With HSE06@PBE, we obtain for the (001) surface of rock-salt MgSe in Fm-3m (10.9 Å film) a calculated band gap Eg of 2.93 eV. Experimentally, bulk MgSe (zincblende, F-43m) has a band gap of 4.0 eV. Calculations on BeZnSTe in R3m with HSE06@PBE yield a calculated band gap Eg of 1.70 eV. Calculations on the wurtzite MgS (101̄0) surface (thickness t = 7.0 Å) with HSE06@PBE yield a calculated band gap Eg of 4.36 eV. With PBE+D3(BJ), we obtain for a 2D sheet of W₂S₃Te in Pmc2₁, #26 (layer number N = 1) a calculated band gap Eg of 1.61 eV. Calculations on Ga₃AlP₄ in P4̄3m, #215 with r²SCAN yield a calculated band gap Eg of 1.89 eV. Calculations on K₃B₂TaNb₂O₁₂ in Amm2, #38 with PBE yield a calculated band gap Eg of 2.21 eV. Calculations on a (110) film of Ra (about 11 Å thick) with LDA yield a calculated band gap Eg of 0.00 eV. Calculations on TiZr₂Pb₃O₉ in Cm, #8 with r²SCANh yield a calculated band gap Eg of 4.02 eV.